Calculated properties

Compound; System; Functional; Remark; 0 K dissociation energy [eV]
gas-phase dissociation tBuSH⁻ (in loosely held pieces) → CH3C(CH2)(CH3)SH⁻ (as loosely held pieces) + H; parent molecule: tert-butanethiol; ωB97M-V//ωB97X-D3(BJ); "not checked against measurements; the ion is at best metastable"; 1.50